With r2SCAN meta-GGA, we obtain for YMg16Al12 in I-43m an energy of formation of -0.1 eV per atom.
Calculations on Ba2 Eu1 O4 in I4/mmm, tetragonal with r2SCAN meta-GGA yield an energy of formation of -2.7 eV per atom.